DFT results

We ran r2SCAN with HSE06 band edges on the Si (111)/Ni3Si interface, with interfacial Zn (remark: this method failed its lab check) and found that its Schottky barrier height for electrons is 0.59 eV and its Schottky barrier height for holes is 0.53 eV.
We ran r2SCAN with HSE06 band edges on α-FeSi2 on Si(001), with segregated Li (remark: this method failed its lab check) and found that its Schottky barrier height for electrons is 0.63 eV and its Schottky barrier height for holes is 0.49 eV.